{"compound": "Cu2AlCo", "space_group": "No. 99", "method": "PBE", "near-Fermi-level density of states (DOS, window half-width ≈ 0.2 eV) [states/eV per atom]": 0.516, "mean Fermi velocity ⟨v_F⟩ [10⁵ m/s]": 3.548, "degree of spin polarisation around E_F [%]": 10.28, "largest on-site spin moment [μB]": 0.175}
{"compound": "ordered Ta0.75Nb0.25P", "space_group": "No. 156", "method": "LAK", "remark": "doubtful", "near-Fermi-level density of states (DOS, window half-width ≈ 0.2 eV) [states/eV per atom]": 0.420}
{"compound": "CdCo2O3", "space_group": "P3m1", "system": "at 16 GPa", "method": "r2SCAN", "near-Fermi-level density of states (DOS, window half-width ≈ 0.2 eV) [states/eV per atom]": 0.309, "degree of spin polarisation around E_F [%]": -63.13, "largest on-site spin moment [μB]": 2.535}
{"compound": "TiGeSi", "space_group": "F222", "method": "PBEsol", "near-Fermi-level density of states (DOS, window half-width ≈ 0.2 eV) [states/eV per atom]": 0.361}